DFT results

orthorhombic Fe5 Pt3 (Cmmm, no. 65) was studied in r²SCAN, where its net magnetic moment μ equals 2.06 μB/atom. cubic antimony mononitride (SbN) (P2_13, no. 198) was studied in r2SCAN+D4, where its net magnetic moment μ equals 0.00 μB/atom.